At the HSE level, TlGa₄AlSb₆ in P3m1 shows a computed band gap of 0.00 eV. According to HSE, CuPb₂As₃ in Cc ((010) plane strained biaxially by +3%) has a density of states within about 0.4 eV of the Fermi level of 0.149 states/eV per atom and a mean in-plane stress, positive in tension of 2.861 GPa. At the r²SCAN level, SnGeSi₂O₈ in Cmmm shows a lowest optical phonon at the zone centre (negative if imaginary) of 165.8 cm⁻¹, a mean lattice thermal conductivity at 300 K of 28.40 W/(m K) and a mean lattice thermal conductivity at 300 K with a single isotope of each element of 29.48 W/(m K). According to GGA-PBEsol, RbTcF6 in Fm-3m (+3% biaxial strain in the (110) plane, other dimensions held) has a computed band gap of 0.00 eV. At the DD-r2SCANH level, Mg₃ZnO₄ in Pmmm (at 16 gigapascals) shows a computed smallest direct gap of 7.794 eV. At the r²SCAN level, LiAgAlGaS₄ in I4̄ shows a mean electronic relative permittivity of 4.965, a long-wavelength refractive index (mean over directions) of 2.228 and a birefringence (extraordinary less ordinary index) of 0.018. According to PET-OMat-S (machine-learned potential), Ba4SiGeO8 in Pmn21 (at 4 GPa) has a volume of 16.2 Å³/atom. According to HSE, Cs₂ThPbSeS₃ in Pm has a computed band gap of 2.43 eV. According to HSE, LaRuSi₃ in I4mm has a volume of 17.9 Å³/atom. According to PET-OMAD-S+D3(BJ) (machine-learned potential), Bi3SbSe4Te2 in Cm has a shear modulus (Hill average) of 19.67 GPa, a Young's modulus (Hill average) of 51.64 GPa, a highest zone-centre vibration of the computed cell of 176.6 cm⁻¹, an energy of mixing from Sb2Se2Te and Bi2Se2Te in the R3m structure of 2.628 meV/atom and a Poisson's ratio (Hill average) of 0.313. According to SevenNet-l3i5 (machine-learned potential), Ba₂O₈I₃Br in C2 has a formation energy of -0.97 eV/atom. At the GGA-PBEsol level, ZrNb₂Al in P4/mmm shows a formation energy of -0.11 eV/atom. At the rev-vdW-DF2 level, Ca3SeC3 in P-6m2 (-2.25% uniaxial strain along [0001]) shows an energy relative to the unstrained cell of 3.851 meV/atom and a uniaxial stress, positive in tension of -2.909 GPa. According to GGA-PBEsol, Mg2YAs2 in P-3m1 has a bulk modulus of 69 GPa. According to LDA, Mo₆GaSb in Pm3̄ has a volume of 15.3 Å³/atom. At the GFN1-xTB (tight binding) level, Sn4Ge7Pb in P3m1 shows an elastic constant C44 of 17.78 GPa, a Poisson's ratio (Hill average) of 0.363, a longitudinal speed of sound in a polycrystal of 3.735 km/s, a transverse speed of sound in a polycrystal of 1.730 km/s and an elastic Debye temperature of 190.3 K. According to SCAN0, K3La3S3Te2Se in Cm has a computed band gap of 3.54 eV. According to r²SCAN, LaPdSi in P6̄m2 (-1.2% uniaxial strain parallel to [11̄00]) has a lattice constant a of 4.208 Å, a lattice constant c of 4.360 Å, a density of 6.729 g/cm³, a mean distance to the nearest neighbour of 2.701 Å, a shortest distance from La to its first shell of neighbours of 3.244 Å and a longest distance from La to its first shell of neighbours of 3.287 Å. According to r²SCAN, Y₂AgCu in P4/mmm has a resistivity from phonons at 300 K (in the basal plane) of 19.76 μΩ cm, a resistivity from phonons at 300 K (along c) of 20.00 μΩ cm, an electron-phonon coupling constant λ of 0.398 and an electrons' mean free path at 300 K of 6.407 nm. According to GGA-PBEsol, BaPbMgO2Br2 in Cm has a bulk modulus of 35 GPa. At the GGA-PBEsol level, VNi₂Si₂ in I4/mmm (with the lattice vectors of TaNi₂Si₂) shows a density of states within about 0.2 eV of the Fermi level of 0.688 states/eV per atom, a spin polarisation near the Fermi level of -15.81 % and a largest spin moment on one atom of 0.749 μB. According to SCAN, ScGaN₂ in P4mm (remark: doubtful: it includes the strain energy of another functional's geometry) has a formation energy of -1.14 eV/atom. At the PET-OMAD-S (machine-learned potential) level, MgZnSi2Sb2P2 in C2 shows a bulk modulus of 61 GPa. At the MACE-MPA-0 (machine-learned potential) level, Nb₂Fe₃Co in R3̄m shows a volume of 13.2 Å³/atom.